According to r2SCAN+rVV10, one Na atom on free-standing monolayer 1H-WS2 with two neighbouring S vacancies in the upper face (where it lands from above, in a periodic sheet of 79 atoms) has a highest occupied eigenvalue aligned to the electrostatic vacuum potential on the atom's side of -4.54 eV and a lowest unoccupied eigenvalue aligned to the electrostatic vacuum potential on the atom's side of -4.11 eV.